DFT results

Compound & Symmetry & Theory & Remark & Formation energy [eV/atom] \\
\hline
ordered Ta$_{2.5}$Nb$_{1.5}$N$_{3}$ & C2/m, No. 12 & rVV10 & doubtful: it includes the strain energy of another functional's geometry & -0.9 \\